Simulation summary

According to PBEsol on HSE06 geometries, F on O's site next to Y on Zr's site in monoclinic ZrO2 (P21/c) (charge -1, spin 1/2, on the O site with 3 Zr at a mean 2.09 Å, about C1 symmetry, nucleus: Zr with 7 O at 2.08 to 2.26 Å, 3.24 Å from the atom with the most spin) (remark: hardly checked against measurements for such a metal; the orbital term is left out, and may be large; the isotropic part lacks core polarization) has a b(⁹¹Zr) (axial hf coupling, A∥ = a + 2b) of -6.14 MHz.
According to HSE, the lanthanum–vacancy complex (La_{Zr}–V_{O}) in zircon (O4SiZr) (charge 0, spin 1/2, about Cs symmetry, nucleus: Zr with 8 O at 2.10 to 2.28 Å, 3.64 Å from the atom with the most spin) (remark: this charge is never the stable one; the isotropic part lacks core polarization) has a b(⁹¹Zr) (axial hf coupling, A∥ = a + 2b) of -2.33 MHz.
According to r2SCAN on HSE06 geometries, Sc on Hf's site next to Si on Hf's site in HfZrO4 (Pc) (polar orthorhombic phase, Hf and Zr in alternate (001) planes, charge 0, spin 1/2, about C1 symmetry, nucleus: Zr with 7 O at 2.04 to 2.34 Å, 3.53 Å from the atom with the most spin) (remark: a lower, rearranged state exists; the isotropic part lacks core polarization; in a test radical the isotropic part was over 25% off the all-electron value) has a b(⁹¹Zr) (axial hf coupling, A∥ = a + 2b) of -0.20 MHz.